{"compound": "amorphous Ga-Zn oxide (Ga:Zn = 5:1)", "system": "O atom (bonded to 3 Ga; to 4 Ga without the defect; 2.73 Å from the defect) at an O vacancy (charge +2; the missing O was bonded to 3 Ga and 1 Zn; nearest metals Ga at 2.1 Å, Ga at 2.3 Å, Ga at 2.8 Å, Zn at 2.9 Å and Ga at 3.1 Å)", "method": "r²SCAN", "remark": "not checked against measurements; a learned potential made the glass; includes a lasting rearrangement of the glass; without the cell's charged background, about 0.2 eV higher per unit of positive charge; with the core hole its sign may differ", "initial-state oxygen 1s core-electron binding energy minus its mean value in the film without defects [eV]": 0.67, "initial-state chemical shift of the O 1s XPS binding energy from the same atom's defect-free value [eV]": 0.29}
{"compound": "amorphous In-Ga-Zn oxide (In:Ga:Zn = 5:1:6)", "system": "O atom (bonded to 1 In, 1 Ga and 1 Zn; 3.42 Å from the defect) at interstitial H (charge +1; as a hydroxyl; nearest metals Zn at 2.3 Å, In at 2.4 Å, In at 2.5 Å, Zn at 2.6 Å and In at 3.0 Å)", "method": "r²SCAN", "remark": "not checked against measurements; a learned potential made the glass; without the cell's charged background, about 0.2 eV higher per unit of positive charge; with the core hole its sign may differ", "initial-state oxygen 1s core-electron binding energy minus its mean value in the film without defects [eV]": -0.04, "initial-state chemical shift of the O 1s XPS binding energy from the same atom's defect-free value [eV]": 0.10}
{"compound": "low-density amorphous InGaZnO4 (5.53 g/cm³)", "system": "O atom (bonded to 1 In, 1 Ga and 1 Zn; 2.87 Å from the defect) at interstitial H (charge -1; as H on metal; nearest metals Ga at 1.6 Å, In at 2.5 Å, In at 2.5 Å, Zn at 2.6 Å and Ga at 2.6 Å)", "method": "r²SCAN", "remark": "not checked against measurements; a learned potential made the glass; usually not the lowest form at this charge; without the cell's charged background, about 0.2 eV higher per unit of positive charge; with the core hole its sign may differ", "initial-state oxygen 1s core-electron binding energy minus its mean value in the film without defects [eV]": -0.31, "initial-state chemical shift of the O 1s XPS binding energy from the same atom's defect-free value [eV]": -0.17}
{"compound": "amorphous In-Ga-Zn oxide (In:Ga:Zn = 4:1:1)", "system": "O atom (bonded to 3 In; 2.88 Å from the defect) at interstitial H (charge -1; as a hydroxyl; nearest metals Zn at 2.5 Å, In at 2.8 Å, In at 2.8 Å, Ga at 3.0 Å and Ga at 3.1 Å)", "method": "r²SCAN", "remark": "not checked against measurements; a learned potential made the glass; it may ionize in a larger cell; metals trap two of the electrons, and in HSE06 such forms are almost never as stable as charge +1; without the cell's charged background, about 0.2 eV higher per unit of positive charge; with the core hole its sign may differ", "initial-state oxygen 1s core-electron binding energy minus its mean value in the film without defects [eV]": -0.10, "initial-state chemical shift of the O 1s XPS binding energy from the same atom's defect-free value [eV]": 0.11}
{"compound": "a-In-Ga-O (cation ratio In:Ga = 2:1)", "system": "O atom (bonded to 2 In and 2 Ga; 2.58 Å from the defect) at interstitial H (charge -1; as a hydroxyl; nearest metals Ga at 2.4 Å, In at 2.4 Å, Ga at 2.4 Å, In at 2.7 Å and Ga at 2.7 Å)", "method": "r²SCAN", "remark": "not checked against measurements; a learned potential made the glass; the structure isn't a minimum in HSE06; metals trap two of the electrons, and in HSE06 such forms are almost never as stable as charge +1; without the cell's charged background, about 0.2 eV higher per unit of positive charge; with the core hole its sign may differ", "initial-state oxygen 1s core-electron binding energy minus its mean value in the film without defects [eV]": 0.50, "initial-state chemical shift of the O 1s XPS binding energy from the same atom's defect-free value [eV]": 0.01}
{"compound": "a-Ga-Zn-O (cation ratio Ga:Zn = 1:2)", "system": "interstitial H (charge +1)", "method": "r²SCAN", "remark": "not checked against measurements; a learned potential made the glass; without the cell's charged background, about 0.2 eV higher per unit of positive charge; with the core hole its sign may differ; most sites include a lasting rearrangement of the glass", "initial-state O 1s BE shift (avg. over non-OH O within 4 Å of the defect vs. same atoms without it, avg. of 8 sites) [eV]": 0.09, "initial-state O 1s binding energy shift (averaged over non-hydroxyl O within 4 Å of the defect, relative to the same atoms in the defect-free structure, minimum of 8 sites) [eV]": 0.00, "initial-state O 1s binding energy shift (averaged over non-hydroxyl O within 4 Å of the defect, relative to the same atoms in the defect-free structure, maximum of 8 sites) [eV]": 0.14}
{"compound": "amorphous In-Zn oxide (In:Zn = 1:3)", "system": "O atom (bonded to 2 In and 1 Zn; to 2 In and 2 Zn without the defect; 3.44 Å from the defect) at interstitial H (charge -1; as a hydroxyl; nearest metals Zn at 2.2 Å, Zn at 2.4 Å, Zn at 2.4 Å, In at 2.6 Å and Zn at 2.7 Å)", "method": "r²SCAN", "remark": "not checked against measurements; a learned potential made the glass; it may ionize in a larger cell; metals trap two of the electrons, and in HSE06 such forms are almost never as stable as charge +1; includes a lasting rearrangement of the glass; without the cell's charged background, about 0.2 eV higher per unit of positive charge; with the core hole its sign may differ", "initial-state oxygen 1s core-electron binding energy minus its mean value in the film without defects [eV]": -0.43, "initial-state chemical shift of the O 1s XPS binding energy from the same atom's defect-free value [eV]": -0.60}
{"compound": "amorphous mixed oxide of indium, gallium and zinc in the atomic proportions 5:1:3", "system": "O atom (bonded to 3 In and 1 Zn; 2.88 Å from the defect) at interstitial H (charge +1; as a hydroxyl; nearest metals In at 2.5 Å, In at 2.6 Å, In at 2.7 Å, In at 2.7 Å and In at 3.0 Å)", "method": "r²SCAN", "remark": "not checked against measurements; a learned potential made the glass; without the cell's charged background, about 0.2 eV higher per unit of positive charge; with the core hole its sign may differ", "initial-state oxygen 1s core-electron binding energy minus its mean value in the film without defects [eV]": 0.19, "initial-state chemical shift of the O 1s XPS binding energy from the same atom's defect-free value [eV]": 0.06}